formula, space group, system, functional, remark, result
Os, "P63/mmc, #194", "vacancy-mediated migration of Rh, occupying the Os lattice site, associated with a missing Os atom", RPBE on r2SCAN geometries, the same calculation in r2SCAN missed its lab check on differences between solutes, activation energy of diffusion with equilibrium vacancies 5.88 eV; activation energy of diffusion at a fixed vacancy concentration 2.81 eV
GaN, -, "Sn_Ga–Mn_Ga, charge 0, spin 5/2, about C1 symmetry, nucleus: Ga with 4 N at 1.91 to 1.96 Å, 3.19 Å from the atom with the most spin", DD-PBE0 on HSE06 geometries, the isotropic part lacks core polarization, isotropic ⁶⁹Ga hyperfine coupling a 9.30 MHz; axial ⁶⁹Ga hyperfine coupling b (A∥ = a + 2b) 0.63 MHz
gaseous AsH(CF3), -, name: hydrido(trifluoromethyl)arsenic, binary-encounter-Bethe (BEB) theory on G0W0 levels//ωB97X-D3(BJ), not checked against measurements, total electron-impact ionization cross section at 70 eV 8.62 Å²; total electron-impact ionization cross section at 100 eV 8.82 Å²; total electron-impact ionization cross section at 200 eV 7.58 Å²; total electron-impact ionization cross section at 500 eV 4.78 Å²; total electron-impact ionization cross section at 1000 eV 2.99 Å²
AsB, "F-43m, #216", "Au substituting for B at the B core of a 30° Shockley partial, Burgers vector 1/6⟨112⟩, line along ⟨110⟩, glide plane (111), core structure: glide set, with its core atoms paired along the line, one defect per 13.5 Å of line", r²SCAN, not checked against measurements, "transition level above the bulk valence band (+1/0, in the bulk) 0.11 eV; transition level above the bulk valence band (0/-1, in the bulk) 0.53 eV; transition level above the bulk valence band (-1/-2, in the bulk) 1.12 eV"